Simulation summary

r2SCAN run on baddeleyite (zirconia), Sn substituting for Zr (Sn(Zr)), charge -2 finished: net Bader charge of one oxygen atom located 2.1 Å from the centre of the defect = -1.30 e, net Bader charge of one oxygen atom located 2.2 Å from the centre of the defect = -1.29 e, net Bader charge of one oxygen atom located 2.3 Å from the centre of the defect = -1.30 e, O Bader charge averaged over 3 atoms located 2.5 Å from the center of the defect = -1.33 e, net Bader charge of one oxygen atom located 2.6 Å from the centre of the defect = -1.34 e, net Bader charge of one zirconium atom located 3.3 Å from the centre of the defect = 2.63 e
HSE06 ΔSCF on r²SCAN geometries run on gallium zinc oxide (amorphous, 1 Ga per 2 Zn), Ga atom (neighbours O at 1.80, 1.85, 1.86 and 1.87 Å; nearest metal Zn at 2.72 Å), defect-free, quenched sample 2 (remark: not checked against measurements; a learned potential made the glass) finished: XPS chemical shift ΔE_b of the Ga 2p level relative to its mean in the defect-free film = -0.61 eV